{"compound": "NbO2", "system": "neutral O vacancy in a sheet, under +1% of biaxial strain in its plane, 36-atom cell", "method": "DFT-PBE", "remark": "doubtful", "density of states within about 0.4 eV of the Fermi energy [states/eV per atom]": 0.374}
{"compound": "HfTaSe4", "space_group": "P-3m1", "method": "r2SCAN+rVV10", "density of states within about 0.4 eV of the Fermi energy [states/eV per atom]": 0.329}